Simulation summary

AgHg2GaTe4 [I-42m]
functional: HSE06 hybrid DFT
mean electron mass: 0.04 electron masses

BeBiO3 [R3]
functional: r2SCAN meta-GGA
mean electron mass: 2.44 electron masses